DFT results

| Crystal | Symmetry | Functional | Result |
|---|---|---|---|
| CoInO₄ | P2₁/c | LDA+U | density of states within about 0.4 eV of the Fermi level 0.426 states/eV per atom; spin polarisation near the Fermi level -69.73 %; largest spin moment on one atom 0.934 μB |
| InGa₅NPBi₄ | Pmm2 | SG4 | density of states within about 0.4 eV of the Fermi level 0.154 states/eV per atom |